{"compound": "reaction H2O + GeH4 → H2 + GeH3(OH) in aqueous solution", "system": "1 M undissociated species in pure water, implicit solvent only", "method": "ωB97M-V/C-PCM//B3LYP-D4", "remark": "checked against only a few measurements", "free energy of reaction ΔG_r (T = 25 °C) [kJ/mol]": -0.6}
{"compound": "HfO2", "space_group": "Pca21", "system": "F on O's site next to Ti on Hf's site, in its lowest form at each charge", "method": "r²SCAN", "remark": "not checked against measurements", "V_rel (q = 0) [Å3]": -1.3}
{"compound": "F adatom on a freestanding 1T-phase ZrS2 monolayer", "method": "rev-vdW-DF2", "remark": "depends on the cell's size; not checked against measurements", "ΔH_f(q = 0) vs F2 gas [eV]": -1.87}
{"compound": "wurtzite GaN", "space_group": "P63mc, #186", "system": "vacancy-B pair (Vac_Ga–B_Ga), spin state with total moment 2 μB for defect charge +1 and 3 μB for defect charge 0", "method": "DD-r2SCAN", "remark": "the same atoms are lower as another defect; may be a broken-symmetry spin state; the spin is unsure; such barriers missed their lab check, and real ones can be far lower", "hole capture barrier E_b (classical, CCD, initial charge state q = 0) [eV]": 0.09, "Marcus barrier for hole capture in charge state 0 [eV]": 0.15}
{"compound": "amorphous SiOCN containing 11 atomic percent hydrogen (modeled as Si40O40N18C10H14)", "system": "reaction Si-N + HCl → Si-Cl + H-N of one molecule with one Si-N bond, for the bond with the lowest-energy transition state found", "method": "r2SCAN on r2SCAN+rVV10 geometries", "remark": "barely checked against measurements; the glass is a bond-switching model; probably about 0.2 eV too low, to judge by coupled cluster on molecules; the attacked bond doesn't fully break", "barrier to reaction from the molecule's energetically most favourable state beside the bond [eV]": 0.07}
{"compound": "reaction HCl* → Cl* + H* on Al-terminated θ-CuAl2(001) precovered with 5.5 Cl per nm²", "system": "1.46 nm² surface supercell", "method": "RPBE//rev-vdW-DF2", "remark": "an adsorbed state may be short-lived", "barrier height from the adsorbed reactant to the transition state [eV]": 0.51}
{"compound": "one Zr atom adsorbed on free-standing monolayer h-BN with a six-atom (one-ring) hole whose 6 rim atoms are each capped by one H", "method": "r2SCAN+rVV10", "remark": "not checked against measurements", "penetration barrier through the sheet from the landing site [eV]": 0.27}
{"compound": "a-Si3N4 (F: 4.3 nm⁻², NH: 4.3 nm⁻²)", "system": "(cyclopentadienyl)tris(dimethylamido)hafnium adsorbed, 1.16 nm² surface unit cell", "method": "HSE06-D3(BJ)//r2SCAN+rVV10", "remark": "not checked against measurements; one patch of a glass that a learned potential made; the adsorbed molecule has a nearly broken bond; the slab has a lower form", "molecular adsorption energy, E(surface + molecule) − E(surface) − E(molecule) [eV]": -1.22}
{"compound": "amorphous mixed oxide of indium, gallium and zinc in the atomic proportions 3:1:1", "system": "O atom (bonded to 3 In and 1 Ga; 2.80 Å from the defect) at interstitial H (charge -1; as H on metal; nearest metals Zn at 1.7 Å, In at 1.9 Å, In at 3.0 Å, In at 3.3 Å and Ga at 3.4 Å)", "method": "r²SCAN", "remark": "such values missed their lab check; a learned potential made the glass; usually not the lowest form at this charge", "¹⁷O quadrupole coupling constant (C_Q) [MHz]": 2.64, "quadrupolar asymmetry parameter η_Q": 0.44}
{"compound": "amorphous In-Ga-Zn oxide (In:Ga:Zn = 2:2:1)", "system": "O atom (bonded to 2 In and 1 Zn at 1.97 to 2.15 Å), defect-free, quenched sample 5", "method": "r2SCAN with semicore states", "remark": "such values missed their lab check; a learned potential made the glass", "¹⁷O quadrupole coupling constant (C_Q) [MHz]": 5.69}
{"compound": "the gas-phase reaction In(iPr)3 → InH(iPr)2 + propene", "method": "transition-state theory on PBE0-D3(BJ)", "remark": "not checked against measurements", "log10[k∞(200 °C)/s⁻¹]": -3.1, "log10[k∞(300 °C)/s⁻¹]": -0.4, "log10[k∞(400 °C)/s⁻¹]": 1.5}
{"compound": "Si-centred dangling bond with mixed Si₂Ge back-bonding in HfO2/SiO2/Si0.5Ge0.5(001) strained to Si", "system": "0.5 Å into the Si0.5Ge0.5 from interface 1, the upper (001) face of Si0.5Ge0.5 against SiO2, total charge 0, reaction: Si• + H2 → Si-H + H", "method": "r²SCAN", "remark": "one path at one site in one model; the bonds that change differ from those named; the released atom ends up bonded, not free; the same calculation in HSE06 missed its lab check", "IS energy referenced to the separated reactants, neutral dangling bond and gas-phase H2 [eV]": -0.26, "ΔE_TS vs. DB⁰ + H2(g) [eV]": 1.19, "energy of the final state with respect to the neutral dangling bond plus free H2 [eV]": -0.06, "E(separated products) − E(separated reactants) [eV]": 1.20}
{"compound": "gas-phase dissociative electron attachment e⁻ + HNEt2 → CH3CHNHCH2CH3⁻ + H", "system": "parent molecule: diethylamine", "method": "B2GP-PLYP-D3(BJ)//ωB97X-D3(BJ)", "remark": "not checked against measurements", "thermochemical threshold at 0 K [eV]": 4.21}
{"compound": "a-InGaZnO4", "system": "O atom (neighbours In at 2.05 Å (which has 5 O), In at 2.06 Å (5 O), In at 2.19 Å (6 O)), melt-quench model no. 4, without defects, 1 eV smearing, energy calibration from the experimental ZnO peak position", "method": "r2SCAN with half a core hole", "remark": "such values missed their lab check; a learned potential made the glass", "oxygen K-edge XAS onset (0.25 Mb cross-section threshold) [eV]": 530.93, "intensity-weighted mean energy of the O K-edge absorption (528–548 eV) [eV]": 538.43, "oxygen K-edge absorption peak energy (1st of 2 peaks) [eV]": 533.2, "O K-edge absorption peak energy (2nd of 2 peaks) [eV]": 537.3}
{"compound": "gas-phase dissociation Sn(NEtMe)4⁻ → Sn(NEtMe)3 + NEtMe⁻", "method": "ωB97M-V//ωB97X-D3(BJ)", "remark": "not checked against measurements", "energy of dissociation at 0 K [eV]": 2.23}
{"compound": "CsCl-type LuPd", "space_group": "Pm-3m, #221", "method": "RPBE + Boltzmann transport with electron-phonon scattering", "remark": "the same calculation in r2SCAN missed its lab check on Hall coefficients for a constant mean free path", "ordinary Hall coefficient for ω_cτ ≪ 1 at 295 K (R_H < 0 for electrons) [×10⁻¹⁰ m³/C]": -0.795, "phonon-limited Hall mobility μ_H at 295 K [cm²/Vs]": 10}
{"compound": "the gas-phase dissociative ionization e⁻ + CO(OH)2 → C(OH)2 + O⁺ + 2 e⁻", "system": "parent molecule: carbonic acid", "method": "PBE0-D3(BJ)//ωB97X-D3(BJ)", "thermochemical threshold at 0 K [eV]": 20.64}
{"compound": "I2 adsorbed on Si-terminated NbSi2(10-12)", "method": "r2SCAN+rVV10//rev-vdW-DF2", "remark": "the same calculation in rev-vdW-DF2 missed its lab check on binding energies; some starts fell apart, so it may be short-lived", "G_ads (harmonic), 10 Pa, 200 °C [eV]": 0.42, "G_ads (harmonic), 10 Pa, 300 °C [eV]": 0.65, "G_ads (harmonic), 10 Pa, 400 °C [eV]": 0.87}
{"compound": "polar Pca2₁ ZrO2 containing Ga on 6.25% of cation sites together with compensating O-site vacancies on 1.56% of O sites", "system": "stress-free, one Zr30Ga2O63 SQS, monodomain, 1 = long axis, 3 = polarization direction with fluorite as the nonpolar reference", "method": "HSE", "remark": "not checked against measurements", "piezoelectric strain coefficient d33 [pm/V]": -0.6, "piezoelectric strain coefficient d31 [pm/V]": -4.2, "piezoelectric strain coefficient d32 [pm/V]": -3.5, "piezoelectric strain coefficient d15 [pm/V]": -5.5, "piezoelectric strain coefficient d24 [pm/V]": 12.4, "d33,f of a substrate-clamped film along the c axis [pm/V]": -2.76}
{"compound": "α-Al2O3", "space_group": "R-3c", "system": "C on Al's site next to a vacancy of Al, charge -1, spin 1/2, about C1 symmetry, nucleus: Al with 6 O at 1.89 to 1.95 Å, part of the defect, 5.84 Å from the atom with the most spin", "method": "PBEsol on HSE06 geometries", "aluminum-27 nuclear quadrupole coupling eQV_zz/h [MHz]": 3.84, "Voronoi atomic spin population ρ [electrons]": 0.000}
{"compound": "gas-phase dissociative electron attachment e⁻ + WF6(NMe3) → WF6⁻ + NMe3", "method": "ωB97M-V//ωB97X-D3(BJ)", "remark": "not checked against measurements", "thermochemical threshold at 0 K [eV]": -2.70}
{"compound": "clean tungsten (110) surface", "system": "reaction Mo(NtBu)2(NMe2)2 → Mo(NtBu)2(NMe2)* + NMe2* (Mo(NtBu)2(NMe2)2 = bis(tert-butylimido)bis(dimethylamido)molybdenum) at a full inhibitor layer of butanethiol (bound by BuSH → C4H9* + S* + ½ H2; 2.7 per nm²), less one molecule per cell,, 1.48 nm² surface unit cell", "method": "optB88-vdW//r2SCAN+rVV10", "remark": "not checked against measurements", "ΔE_TS (vs. separated reactants) [eV]": -0.56, "surface reaction barrier starting from the adsorbed state [eV]": 0.74, "increase in TS energy caused by the inhibitor, relative to the uninhibited surface, each at its best site [eV]": 4.24, "reaction energy before product desorption, relative to the separated reactants [eV]": -0.79}
{"compound": "wurtzite ZnO", "system": "H-H pair (H_i–H_i), trigonal C_3v center, charge q = 0", "method": "PBEsol at r2SCAN's lattice", "H-H bond distance at the defect site [Å]": 0.771}
{"compound": "Co_3 on clean MgO(100)", "system": "lowest-lying isomer found, unreacted with the support", "method": "GGA-PBEsol", "remark": "the same calculation in r2SCAN+rVV10 missed its lab check; a cluster changed between flat and heaped in this method; the flat form isn't level", "cluster binding energy per atom vs. separated adatoms on the surface (positive = bound) [eV]": 1.53, "detachment energy of one atom to an isolated adatom [eV]": 2.36, "excess energy per atom relative to the bulk metal [eV]": 2.73, "cluster binding energy per atom with respect to atoms in vacuum (> 0 if bound) [eV]": 3.09}